ordered PdNiSi0.5Ge1.5 (Pm, no. 6), -3% biaxial strain in the (001) plane | PBEsol | density of states within about 0.2 eV of the Fermi energy 0.326 states/eV per atom | E_strained − E_unstrained 17.95 meV/atom | half-trace of the in-plane stress tensor (compression negative) -6.736 GPa
HgOSZn (P3m1, no. 156) | r2SCAN+rVV10 | density of states within about 0.2 eV of the Fermi energy 0.136 states/eV per atom
CNZr2 (P4/mmm, no. 123) | PBEsol | density of states within about 0.2 eV of the Fermi energy 0.249 states/eV per atom | mean Fermi speed 7.997 10⁵ m/s
Co2InSb (P21), -1.5% uniaxial strain along [001] | r²SCAN (remark: doubtful: the average over energy may be far from the value at the Fermi level itself, and can even change the other way) | density of states within about 0.2 eV of the Fermi energy 0.565 states/eV per atom
beta-Ge2Mo | LDA | density of states within about 0.2 eV of the Fermi energy 0.278 states/eV per atom | mean Fermi speed 3.926 10⁵ m/s
CoNi3Si4 (R3, no. 146), +1% biaxial strain in the (0001) plane | PBE | density of states within about 0.2 eV of the Fermi energy 0.311 states/eV per atom | E_strained − E_unstrained 2.100 meV/atom | half-trace of the in-plane stress tensor (compression negative) 2.937 GPa
AuCl2Na (Amm2, no. 38), at 1 GPa | PBEsol | density of states within about 0.2 eV of the Fermi energy 0.095 states/eV per atom
CFe3Hg (Pm-3m, no. 221) | LDA | density of states within about 0.2 eV of the Fermi energy 0.764 states/eV per atom | spin polarization ratio near the Fermi energy -68.45 % | largest local spin magnetic moment μ_spin 1.334 μ_B
Sb (Pm-3m) | LDA (VWN) (remark: doubtful) | density of states within about 0.2 eV of the Fermi energy 0.482 states/eV per atom
WMoN2 (Pmm2), +1% biaxial strain in the (001) plane | PBE | density of states within about 0.2 eV of the Fermi energy 0.539 states/eV per atom | mean Fermi speed 5.258 10⁵ m/s | E_strained − E_unstrained 4.781 meV/atom | half-trace of the in-plane stress tensor (compression negative) 7.339 GPa
AgPd (P3m1, no. 156), -2.4% biaxial strain in the (11-20) plane | PBE (remark: doubtful) | density of states within about 0.2 eV of the Fermi energy 0.731 states/eV per atom
AgAu2Sn (F-43m, no. 216) | RPBE (remark: doubtful) | density of states within about 0.2 eV of the Fermi energy 0.278 states/eV per atom
MoTa (Cmmm, no. 65), +2.25% biaxial strain in the (100) plane, other dimensions held | PBE+SOC | density of states within about 0.2 eV of the Fermi energy 0.781 states/eV per atom | mean Fermi speed 6.030 10⁵ m/s
LiZn3 (I4/mmm, no. 139), on the lattice of LiCu3 | PBE | density of states within about 0.2 eV of the Fermi energy 0.233 states/eV per atom | mean Fermi speed 11.28 10⁵ m/s
InYZn (Imma, no. 74), +3% uniaxial strain along [010], other dimensions held | PBE | density of states within about 0.2 eV of the Fermi energy 0.814 states/eV per atom | E_strained − E_unstrained 5.270 meV/atom | uniaxial tensile stress (negative in compression) 2.970 GPa
AgNb (P4/nmm, no. 129), +0.5% biaxial strain in the (001) plane | r²SCAN | density of states within about 0.2 eV of the Fermi energy 0.722 states/eV per atom | mean Fermi speed 4.252 10⁵ m/s | E_strained − E_unstrained 0.586 meV/atom | half-trace of the in-plane stress tensor (compression negative) 1.105 GPa
In2Ga2AsSb3 (R3m) | r²SCAN (remark: doubtful) | density of states within about 0.2 eV of the Fermi energy 0.009 states/eV per atom
AgAuCu2 (P3m1, no. 156), -2.4% biaxial strain in the (10-10) plane | r²SCAN | density of states within about 0.2 eV of the Fermi energy 0.273 states/eV per atom | mean Fermi speed 11.86 10⁵ m/s
Bi2O6ScTi (R3, no. 146) | RPBE | density of states within about 0.2 eV of the Fermi energy 0.233 states/eV per atom
Ti2AlCu (P4/mmm), on the lattice of Ti2CoCu | PBE | density of states within about 0.2 eV of the Fermi energy 0.902 states/eV per atom | mean Fermi speed 1.911 10⁵ m/s
NbS5Ta (I4mm, no. 107) | r²SCAN | density of states within about 0.2 eV of the Fermi energy 0.424 states/eV per atom
NaCl-type SbSn, -1% uniaxial strain along [111] | optB86b-vdW (remark: doubtful: the k-mesh, or the interpolation on it, may be too coarse) | density of states within about 0.2 eV of the Fermi energy 0.485 states/eV per atom | mean Fermi speed 12.87 10⁵ m/s
CGeSiSn (R3m, no. 160) | r²SCAN | density of states within about 0.2 eV of the Fermi energy 0.024 states/eV per atom
NiPdSi2 (P21, no. 4), -1.5% uniaxial strain along [001] | TPSS | density of states within about 0.2 eV of the Fermi energy 0.309 states/eV per atom
CuIr2 (I4/mcm, no. 140) | PBEsol | density of states within about 0.2 eV of the Fermi energy 1.417 states/eV per atom | Drude plasma energy ħω_p averaged over directions 3.969 eV | ωp (basal plane) 2.748 eV | bare c-axis plasma frequency ωp,c 5.670 eV | bulk resistivity × MFP, directional mean 8.296 10⁻¹⁶ Ω m² | ρλ figure of merit for basal-plane transport 12.49 10⁻¹⁶ Ω m²
CGe3Pb2Si2 (Pm, no. 6) | r2SCAN+rVV10 | density of states within about 0.2 eV of the Fermi energy 0.103 states/eV per atom
TaNb3C4 (R-3m) | PBE | density of states within about 0.2 eV of the Fermi energy 0.362 states/eV per atom
ordered Ge0.125Sn0.875 (P-43m, no. 215), +1.6% uniaxial strain along [110] | r²SCAN | density of states within about 0.2 eV of the Fermi energy 0.057 states/eV per atom | E_strained − E_unstrained 1.693 meV/atom | uniaxial tensile stress (negative in compression) 1.068 GPa
ZrPt3Si3Ge (Pm), -2% biaxial strain in the (001) plane | LAK | density of states within about 0.2 eV of the Fermi energy 0.434 states/eV per atom
CHf2N2V (P3m1, no. 156) | LDA | density of states within about 0.2 eV of the Fermi energy 0.394 states/eV per atom
NbWS4 (Cm), +2.4% uniaxial strain along [001], other dimensions held | GFN1-xTB (tight binding) | density of states within about 0.2 eV of the Fermi energy 0.748 states/eV per atom | E_strained − E_unstrained 4.440 meV/atom | uniaxial tensile stress (negative in compression) 3.394 GPa
Pt2SbAs (P-6m2), -2% biaxial strain in the (0001) plane | PBE (remark: doubtful: the average over energy may be far from the value at the Fermi level itself, and can even change the other way) | density of states within about 0.2 eV of the Fermi energy 0.499 states/eV per atom